Simulation summary

monoclinic ZrO2 (P21/c), Tc on Zr's site, charge +2, spin 1/2, about C1 symmetry, nucleus: O with 1 Tc at 1.86 Å and 2 Zr at 2.26 to 2.29 Å, 1.86 Å from the atom with the most spin / PBEsol on HSE06 geometries / isotropic hyperfine interaction with the oxygen-17 nucleus: -1.02 MHz / anisotropic part b of the ¹⁷O hyperfine interaction (A∥ = a_iso + 2b): -12.0 MHz / ¹⁷O quadrupole coupling constant: -4.24 MHz / site spin magnetisation (Voronoi-cell integration): 0.066 electrons
tetragonal GeO2, vanadium-for-Ge substitution, charge -1, spin 1, about D2h symmetry, nucleus: O with 2 Ge at 1.84 to 1.85 Å and 1 V at 1.97 Å, 1.97 Å from the atom with the most spin, mean of 4 alike / DFT-HSE06 / isotropic hyperfine interaction with the oxygen-17 nucleus: 3.67 MHz / anisotropic part b of the ¹⁷O hyperfine interaction (A∥ = a_iso + 2b): -0.96 MHz / site spin magnetisation (Voronoi-cell integration): 0.026 electrons / net s-electron spin within the atom's projector augmented-wave sphere: -0.001 electrons
baddeleyite-type HfO2, Pb-for-Hf substitution, charge +1, spin 1/2, about C1 symmetry, nucleus: O with 3 Hf at 2.04 to 2.16 Å, 2.72 Å from the atom with the most spin / DFT-HSE06 / isotropic hyperfine interaction with the oxygen-17 nucleus: -12.4 MHz / anisotropic part b of the ¹⁷O hyperfine interaction (A∥ = a_iso + 2b): -12.6 MHz / ¹⁷O quadrupole coupling constant: -1.52 MHz / EFG asymmetry parameter η: 0.64 / site spin magnetisation (Voronoi-cell integration): 0.073 electrons / net s-electron spin within the atom's projector augmented-wave sphere: 0.002 electrons
HfZrO4 (Pc), Mn on Hf's site, polar orthorhombic phase, Hf and Zr in alternate (001) planes, charge -1, spin 2, about C1 symmetry, nucleus: O with 2 Zr at 1.97 to 2.09 Å and 1 Mn at 2.12 Å, 2.12 Å from the atom with the most spin / DFT-HSE06 / isotropic hyperfine interaction with the oxygen-17 nucleus: -13.3 MHz / anisotropic part b of the ¹⁷O hyperfine interaction (A∥ = a_iso + 2b): -2.59 MHz / ¹⁷O quadrupole coupling constant: 1.34 MHz / EFG asymmetry parameter η: 0.88 / site spin magnetisation (Voronoi-cell integration): 0.076 electrons / net s-electron spin within the atom's projector augmented-wave sphere: 0.006 electrons
low quartz (SiO2), defect pair of a Ga-for-Si substitution and Cu at an interstitial site, charge +1, spin 1/2, about C1 symmetry, nucleus: O with 2 Si at 1.63 to 1.66 Å and 1 Cu at 2.37 Å, 2.37 Å from the atom with the most spin / DFT-HSE06 / isotropic hyperfine interaction with the oxygen-17 nucleus: -10.8 MHz / anisotropic part b of the ¹⁷O hyperfine interaction (A∥ = a_iso + 2b): -3.86 MHz / ¹⁷O quadrupole coupling constant: -4.89 MHz / EFG asymmetry parameter η: 0.60 / site spin magnetisation (Voronoi-cell integration): 0.018 electrons / net s-electron spin within the atom's projector augmented-wave sphere: 0.001 electrons
corundum (Al2O3), Co-for-Al substitution, charge +1, spin 1/2, about C3 symmetry, nucleus: O with 3 Al at 1.88 to 2.01 Å and 1 Co at 1.90 Å, 1.9 Å from the atom with the most spin, mean of 3 alike / PBEsol on HSE06 geometries / isotropic hyperfine interaction with the oxygen-17 nucleus: -0.98 MHz / anisotropic part b of the ¹⁷O hyperfine interaction (A∥ = a_iso + 2b): 2.81 MHz / ¹⁷O quadrupole coupling constant: -4.67 MHz / site spin magnetisation (Voronoi-cell integration): 0.000 electrons
rutile (TiO2), Pt-for-Ti substitution, charge +1, spin 1/2, about C1 symmetry, nucleus: O with 3 Ti at 1.93 to 1.99 Å, 2.76 Å from the atom with the most spin, mean of 2 alike / DFT-HSE06 / isotropic hyperfine interaction with the oxygen-17 nucleus: -3.29 MHz / anisotropic part b of the ¹⁷O hyperfine interaction (A∥ = a_iso + 2b): -3.16 MHz / ¹⁷O quadrupole coupling constant: 1.87 MHz / EFG asymmetry parameter η: 0.78 / site spin magnetisation (Voronoi-cell integration): 0.017 electrons / net s-electron spin within the atom's projector augmented-wave sphere: 0.001 electrons